compound	space group	system	theory	remark	result	experiment
rutile tin dioxide	P4$_{2}$/mnm	missing Sn atom, in the growth regime where the defect forms most readily	r2SCAN with HSE06 band edges	-	formation energy at the VBM for charge state +4 6.21 eV; formation energy at the VBM for charge state +3 6.85 eV; formation energy at the VBM for charge state +1 7.66 eV; formation energy at the VBM for charge state 0 9.00 eV; formation energy at the VBM for charge state -1 11.36 eV; formation energy at the VBM for charge state -2 13.22 eV	-
CuAu-ordered Ga2SbAs	P-4m2	Sb vacancy, in the growth that favours it most	r2SCAN+rVV10 with HSE06 band edges	further charges may be stable	formation energy at the VBM for charge state +3 2.98 eV; formation energy at the VBM for charge state +2 2.71 eV; formation energy at the VBM for charge state +1 2.08 eV; formation energy at the VBM for charge state -1 2.13 eV; formation energy at the VBM for charge state -2 3.46 eV; formation energy at the VBM for charge state -3 4.32 eV	-
L12 Ni$_{3}$Cu	-	dilute Se dopant	r²SCAN	it replaces Cu; with a chemical potential of 0.0 eV for the replaced atom	enthalpy of solution from the pure element 0.25 eV	-
KErO$_{2}$	R$\bar{3}$m	Co incorporated on the Er sublattice	HSE	4f levels left out	transition level ε(+2/+1) measured from the VBM 0.28 eV; transition level ε(+2/+1) measured down from the CBM 5.36 eV; transition level ε(+1/0) measured from the VBM 0.69 eV; transition level ε(+1/0) measured down from the CBM 4.94 eV; transition level ε(0/-1) measured from the VBM 1.93 eV; transition level ε(0/-1) measured down from the CBM 3.71 eV	-
iron trigallide (FeGa$_{3}$)	P4$_{2}$/mnm	missing Ga atom, 4c site (0, 0.5, 0), most favorable growth conditions for this defect	r2SCAN with HSE06 band edges	-	formation energy at the VBM for charge state +3 0.33 eV; formation energy at the VBM for charge state +2 0.71 eV	-
CsTeSe$_{3}$	P2$_{1}$/c	missing Te atom	r2SCAN+rVV10 with HSE06 band edges	further charges may be stable; From another starting structure this defect rearranged the whole cell, so a lower form exists, its energies are upper limits, and its levels may be wrong	transition level ε(0/-2) measured from the VBM 0.59 eV; transition level ε(0/-2) measured down from the CBM 0.71 eV	-
La3AgSiSe7	P63	Se on Si's site	r2SCAN with HSE06 band edges	-	zero-phonon line for hole capture in charge state -1 1.50 eV; relaxation energy for hole capture in charge state -1 0.58 eV; average phonon energy ⟨ħω⟩ for hole trapping at a defect of charge -1 14 meV; lower bound on the Huang–Rhys factor S for hole capture in charge state -1 42.0; ΔE$_{b}$ (classical, nonradiative hole capture, q = -1) 0.37 eV; PL band maximum ħω_max for radiative capture of a VBM hole in charge state -1 0.92 eV	-
(110) Cu$_{2}$ZnGeTe$_{3}$S surface	Cm	top layer a half-occupied layer of Te, then Zn and, on the other side, top layer a half-occupied layer of Te, then Cu	r2SCAN+rVV10	-	mean specific surface energy 0.65 J m-2; mean surface stress (f$_{xx}$ + f$_{yy}$)/2 (tension positive) 0.5 N/m	-
silver indium tungstate (AgInW$_{2}$O$_{8}$)	P2/c	(100) face, top layer a half-occupied layer of Ag, then O, from the bulk band edges	HSE	-	ionization potential (IP) 5.5 eV	-
(111) Sc$_{3}$SnC surface	Pm$\bar{3}$m	top layer C, then Sc$_{3}$Sn and, on the other side, top layer Sc$_{3}$Sn, then C	r²SCAN	-	mean specific surface energy 1.97 J m-2; mean surface stress (f$_{xx}$ + f$_{yy}$)/2 (tension positive) 0.4 N/m	-
CaTe$_{3}$O$_{8}$	C2/c	missing Te atom, frac. coords [0.22, 0.09, 0.86], Wyckoff symbol 8f	HSE	-	transition level ε(-2/-4) measured from the VBM 1.79 eV; transition level ε(-2/-4) measured down from the CBM 1.91 eV	-
cubic strontium fluoride	Fm$\bar{3}$m	-	r²SCAN	-	energy above the convex hull 0.0 meV per atom; E$_{coh}$ per atom 5.42 eV atom⁻¹; mass density 4.30 g/cm^3	cohesive energy = 5.3 eV per atom, density = 4.24 g/cm³ (293 K)
diamond (carbon)	-	Be–vacancy pair	r²SCAN	-	transition level ε(+1/0) measured from the VBM -0.27 eV; transition level ε(0/-1) measured from the VBM 1.60 eV; transition level ε(-1/-2) measured from the VBM 2.32 eV	-
1T-titanium diselenide	P$\bar{3}$m1	dilute Mn dopant	r2SCAN+rVV10	it replaces Ti; with a chemical potential of -3.91 eV for the replaced atom	enthalpy of solution from the pure element -1.85 eV	-
Cu2Al2Te3S	C2	Mg on Al's site	r2SCAN+rVV10 with HSE06 band edges	-	transition level ε(0/-1) measured from the VBM 0.06 eV; transition level ε(0/-1) measured down from the CBM 2.00 eV	-
InAsS$_{4}$	I$\bar{4}$	missing As atom	r2SCAN+rVV10 with HSE06 band edges	further charges may be stable	emission linewidth at 300 K for electron capture by the 0 charge state 0.46 eV	-
α-Al2O3	R-3c	F on O's site next to interstitial O	HSE	the host may rearrange around F_O–O_i(+2); the host may rearrange around F_O–O_i(+1)	transition level ε(+2/+1) measured from the VBM 0.90 eV; transition level ε(+2/+1) measured down from the CBM 7.20 eV	-
Ni$_{0.75}$Cr$_{0.25}$O	Fm$\bar{3}$m	substitutionally disordered alloy	r2SCAN+U	The cell didn't keep the structure that is given, since it was strained by 4%, so its values are those of a distorted form	mean atomic volume 10 Å³/atom	-
(100) Ta$_{2}$PtSe$_{7}$ surface	C2/m	top layer Se, then Se and Se	r2SCAN+rVV10	-	workfunction 5.2 eV	-
MgHgCd$_{2}$Se$_{4}$	I$\bar{4}$2m	H interstitial defect	r2SCAN+rVV10 with HSE06 band edges	-	transition level ε(+1/0) measured from the VBM 1.59 eV; transition level ε(+1/0) measured down from the CBM 0.01 eV	-
Cd$_{2}$GeP$_{4}$	Pnma	Se incorporated on the P sublattice, 4c position, (x, y, z) = (0.1, 0.25, 0.96)	DD-RSH-CAM	-	transition level ε(+1/0) measured from the VBM 1.24 eV; transition level ε(+1/0) measured down from the CBM 0.02 eV	-
anorthite (CaAl2Si2O8)	P-1	self-trapped hole	r²SCAN	-	self-trapping energy E$_{ST}$ 1.08 eV; energy level above the valence band maximum 2.73 eV; energy cost of the lattice distortion 1.65 eV	-
Ba2La2Se5	Cmce	(001) surface, ending in half a plane of Ba2Se over LaSe2	r2SCAN+rVV10	-	directionally averaged tensile surface stress 0.6 N/m	-
(10$\bar{1}$1) Ti$_{5}$Si surface	R32	top layer a half-occupied layer of Ti, then Ti and Ti	r²SCAN	-	workfunction 3.5 eV	-
Mo$_{0.5}$Cr$_{0.5}$Si$_{2}$	P6$_{2}$22	substitutionally disordered alloy	r²SCAN	-	mean atomic volume 12 Å³/atom	-
Hf0.9Ti0.1S3	P21/m	random alloy	r2SCAN+rVV10	-	ΔH$_{f}$ -1.4 eV atom⁻¹	-
CoV$_{2}$Se$_{4}$	C2/m	-	r²SCAN	-	energy above the convex hull 19 meV per atom; E$_{coh}$ per atom 4.25 eV atom⁻¹; mass density 5.99 g/cm^3	-
lithium hexafluorotitanate (Li$_{2}$TiF$_{6}$)	P4$_{2}$/mnm	(101) face, top layer LiF, then F, from the bulk band edges	HSE	-	ionization potential (IP) 10.5 eV	-
Sc7GeS5	Cmcm	(130) surface, ending in ScGe over 2 Sc and 2 S	r²SCAN	-	directionally averaged tensile surface stress 1.5 N/m	-
(101) Ti$_{2}$VIn surface	P4/mmm	top layer V, then Ti and, on the other side, top layer Ti, then In	r²SCAN	-	mean specific surface energy 1.88 J m-2; mean surface stress (f$_{xx}$ + f$_{yy}$)/2 (tension positive) 0.8 N/m	-
(0001) CaIn$_{2}$P$_{2}$ surface	P6$_{3}$/mmc	top layer In, then P	r²SCAN	-	E$_{surf}$ 1.0 J m-2	-
PbTcO4Br	C2/m	-	r2SCAN+rVV10	-	energy above the convex hull 30 meV per atom; E$_{coh}$ per atom 4.64 eV atom⁻¹; mass density 5.10 g/cm^3; ΔH$_{f}$ (incl. SOC) -1.362 eV atom⁻¹	-